rev-vdW-DF2 run on surface decomposition of Co(NO)* to Co* + NO* on the mixed Co/Si termination of CoSi2(110) (remark: this method puts whole depositions too far uphill) finished: surface reaction energy ΔE, each adsorbate in its own cell = -0.50 eV
r²SCAN+rVV10//rev-vdW-DF2 run on the reaction MoH2Cp2* → MoH2(Cp)* + (Cp)* on Mo/Si-terminated tetragonal MoSi2(110) (remark: this method puts whole depositions too far uphill) finished: surface reaction energy ΔE, each adsorbate in its own cell = -0.41 eV
rev-vdW-DF2 on r²SCAN+rVV10 geometries run on amorphous La2Hf2O7 network, reaction Hf-O + NH3 → Hf-NH2 + H-O of one molecule with one Hf-O bond, at one 2.03 Å bond picked for a low transition state, with the attacked Hf bonded to 6 O, and the leaving O to 1 Hf and 3 La at angles of 87°, 95° and 96° to the bond (remark: the same calculation in r2SCAN+rVV10 missed its lab check on reaction energies; a learned potential made the glass; other bonds change too; the search is unsure in glasses with a metal; the attacked bond doesn't fully break) finished: energy of reaction from the separated gas molecule and glass, negative when energetically favored = 0.52 eV
rev-vdW-DF2 on r²SCAN+rVV10 geometries run on silicon-rich hydrogenated amorphous silicon nitride (SiN:H) with 13% H (modelled as Si52N56H16), reaction Si-H + H2 → Si-H + H2 of one molecule with one Si-H bond, at one 1.5 Å bond picked for a low transition state, with the attacked Si bonded to 1 H, 1 N and 2 Si, and the leaving H to 1 Si (remark: the same calculation in r2SCAN+rVV10 missed its lab check on reaction energies; the glass is a bond-switching model; an exchange, so it measures only a rearrangement of the glass; the search may have missed a lower form) finished: reaction energy (relative to the gas-phase molecule and pristine glass, by-product in the gas phase, negative if exothermic) = 0.00 eV
rev-vdW-DF2 on r²SCAN+rVV10 geometries run on hydrogenated amorphous carbon (a-C:H) with 36% H (modelled as C96H54), reaction C=C + NH3 → C(NH2)-CH of one molecule with one C=C bond, at one 1.35 Å bond picked as typical, with the attacked C bonded to 3 C, and the double bond's other C to 1 H and 2 C at angles of 120° and 124° to the bond (remark: the same calculation in r2SCAN+rVV10 missed its lab check on reaction energies; the glass is a bond-switching model) finished: energy of reaction from the separated gas molecule and glass, negative when energetically favored = 0.81 eV
rev-vdW-DF2 run on reaction Ir(EtCp)(chd)* + O* → Ir(EtCp)* + cyclo[CH(O)CHCH2CH2CHCH]* on Ir(100), chd: 1,3-cyclohexadiene (remark: this method puts whole depositions too far uphill; an adsorbed state has a lower form, perhaps behind a barrier) finished: surface reaction energy ΔE, each adsorbate in its own cell = -3.79 eV
r²SCAN+rVV10//rev-vdW-DF2 run on reaction AlCpCl2* → AlCpCl* + Cl* on Al-terminated D023-ZrAl3(110) (remark: this method puts whole depositions too far uphill) finished: surface reaction energy ΔE, each adsorbate in its own cell = 0.00 eV
HSE06-D3(BJ)//r²SCAN+rVV10 run on H-covered Si(111), reaction Cl(g) + H* → HCl(g) (abstraction by a radical) at a surface Si atom, 1.15 nm² cell (remark: not checked against measurements; other bonds change too) finished: energy of the separated products relative to the separated reactants = -1.13 eV, pre-desorption reaction energy E_rxn (vs. separated reactants) = -1.37 eV, desorption energy E_des of the gaseous product = 0.24 eV
r²SCAN+rVV10//rev-vdW-DF2 run on splitting of CH2NH2* into CH2* and NH2* on the Mo5Si3(110) surface with silicon as the outermost layer (remark: not checked against measurements) finished: surface reaction energy ΔE, each adsorbate in its own cell = -1.08 eV
RPBE//rev-vdW-DF2 run on bond-breaking step CH3OH* → CH3* + OH* on Ru(10-15) with a pre-adsorbed (Cp) layer of 1.8 nm⁻², 1.69 nm² cell (remark: not checked against measurements) finished: surface reaction energy ΔE, each adsorbate in its own cell = -1.29 eV
PBE0-D3(BJ) on r²SCAN+rVV10 geometries run on amorphous LaAlO3 network, reaction La-O + HCl → La-Cl + H-O of one molecule with one La-O bond, at one 2.67 Å bond picked as typical, with the attacked La bonded to 7 O, and the leaving O to 1 Al and 3 La at angles of 100°, 102° and 103° to the bond (remark: the same calculation in r2SCAN+rVV10 missed its lab check on reaction energies; a learned potential made the glass; other bonds change too; the search is unsure in glasses with a metal; the molecule falls apart with no barrier; includes a lasting rearrangement of the glass) finished: energy of reaction from the separated gas molecule and glass, negative when energetically favored = 0.43 eV
r²SCAN+rVV10 run on β-Si3N4(0001) with 6.0 NH2 and 6.0 NH per nm², etch step (*N)2SiF2 + HF(g) + HF(g) → (*N)SiF3 + *NH + HF(g) (HF breaking the Si-N back bond, with a second HF as the proton's relay; once the site has reacted with 1 HF; the site also has a dative bond to *NH2), 1.50 nm² cell (remark: not checked against measurements; other bonds change too) finished: ΔE_rxn (separated reactants → separated products, most favourable site found) = -1.63 eV